{"compound": "orthorhombic Hf1 O8 Ti3", "space_group": "No. 65", "system": "substitutional N impurity at the O site (site 2 of 3), x_N = 12.5%", "method": "HSE", "remark": "doubtful", "calculated maximum bandgap in the neighbourhood of the Fermi energy [eV]": 1.882}
{"compound": "TiWAgCu2", "space_group": "I4mm", "system": "(110) surface, 7.7 Å film", "method": "r²SCAN", "surface energy per unit area [J m-2]": 1.84}